Within r2SCAN + T-matrix, O on the C site (O_C) in 3C-CSi (F-43m, #216) (defect charge of +2) (remark: not checked against measurements; the defect's scattering is probably a little low; a weak resonance can come from the cell's size) is found to have a resonant frequency of phonon–defect scattering of 6.0 THz.